Calculated properties

Formula & Space group & experiment & Method & Remark & Longitudinal wave speed c$_L$ in a polycrystal [km/s] & Transverse elastic wave velocity in the polycrystal [km/s] & Elastic-constant Debye temperature T$_D$ [K] \\
\hline
intermetallic Eu$_2$Ag$_2$Al & Immm, no. 71 & - & r²SCAN & - & 3.288 & 1.720 & 195.1 \\
ScVO4 & P2/c & - & GGA-PBEsol & - & 7.481 & 3.722 & 575.8 \\
intermetallic YCu$_3$Al$_2$ & Cmmm, no. 65 & - & GGA-PBEsol & - & 5.827 & 3.325 & 442.0 \\
Al$_2$Ga$_2$NP$_3$ & C2, no. 5 & - & GGA-PBEsol & - & 7.088 & 3.992 & 509.9 \\
yttrium hafnium zirconium phosphide Y$_4$HfZrP$_6$ & Cmmm, no. 65 & - & GGA-PBEsol & doubtful: it relaxed to a cell whose proportions differ from the given one's by over 8% & 6.120 & 3.636 & 439.4 \\
intermetallic Au$_7$Cu & Fm$\bar{3}$m, no. 225 & - & MACE-MPA-0 (machine-learned potential) & - & 3.078 & 1.139 & 148.3 \\
zirconium titanium silicide ZrTi$_3$Si$_4$ & Cm, no. 8 & - & GGA-PBEsol & doubtful: it relaxed to a cell whose proportions differ from the given one's by over 8% & 7.699 & 4.500 & 598.8 \\
PRhS & P2$_1$3, no. 198 & - & PET-OMAD-S (machine-learned potential) & - & 7.007 & 4.103 & 552.2 \\
barium strontium platinum iodide BaSr$_3$Pt$_2$I$_2$ & Pm, no. 6 & - & GGA-PBEsol & - & 2.812 & 1.521 & 158.8 \\
AsB$_2$K$_6$P$_2$Sb & P1, no. 1 & - & GGA-PBEsol & - & 3.429 & 1.764 & 188.0 \\
AlGaLi$_2$S$_3$Se & P1, no. 1 & - & GGA-PBEsol & - & 4.979 & 2.642 & 321.7 \\
BaAlGaO4 & Cc & - & GGA-PBEsol & - & 5.334 & 2.816 & 378.9 \\
LaTeF & P4/nmm & - & GGA-PBEsol & - & 4.269 & 2.346 & 275.1 \\
trigonal Fr$_6$Te$_2$SeS & P3 & - & GGA-PBEsol & - & 1.899 & 1.006 & 92.57 \\
lanthanum scandium sulfide La$_3$ScS & Pm$\bar{3}$m, no. 221 & - & HSE & - & 4.266 & 2.412 & 245.2 \\
intermetallic Nb$_8$NiRu$_3$ & C2/m, no. 12 & - & GGA-PBEsol & doubtful: it relaxed to a cell whose proportions differ from the given one's by over 8% & 5.400 & 2.095 & 280.4 \\
Ge$_2$S$_2$SnTe$_2$ & Cm, no. 8 & - & GGA-PBEsol & - & 3.324 & 1.651 & 188.8 \\
cubic magnesium germanide & - & Debye temperature = 488 K & GGA-PBEsol & - & 5.950 & 3.713 & 438.5 \\
Ba$_2$GeRh$_2$Si$_5$ & Amm2, no. 38 & - & GGA-PBEsol & - & 5.256 & 2.904 & 360.4 \\
cubic antiperovskite CInNi$_3$ & - & - & SevenNet-l3i5 (machine-learned potential) & - & 5.448 & 2.419 & 359.4 \\
Mg3GeO & Pm-3m & - & rev-vdW-DF2 & - & 6.678 & 4.086 & 544.9 \\
intermetallic HfTaAl & Ima2, no. 46 & - & GGA-PBEsol & - & 4.630 & 2.551 & 322.0 \\
intermetallic Ta$_6$CuSn & Pm$\bar{3}$, no. 200 & - & SevenNet-0 (machine-learned potential) & - & 4.335 & 1.926 & 246.9 \\
intermetallic ScAg$_4$Al & F$\bar{4}$3m, no. 216 & - & GGA-PBEsol & - & 4.636 & 2.370 & 301.1 \\